{"formula": "BeZn₇Se₇Te", "sg": "P3m1", "xc": "PET-OMAD-S (machine-learned potential)", "formation energy [eV atom⁻¹]": -0.62}